Crystal & Symmetry & Case & Theory & Electronic DOS in a window of about ±0.4 eV centered on the Fermi energy [states/eV per atom] \\
\hline
monoclinic Ge4 Ni2 Pd1 Pt1 & Pm & Zn atom occupying a Pt lattice site (ZnPt), sublattice concentration 1/4 & DFT-PBEsol & 0.339 \\
MgCu8In3 & P3m1 & neutral In vacancy (next to 12 Cu, 3 In and 1 Mg), 36-atom cell & DFT (r2SCAN) & 0.311 \\